## K3As (P63/mmc, hexagonal), constrained to the K3P lattice
GLLB-SC results
computed lowest direct bandgap: 2.250 eV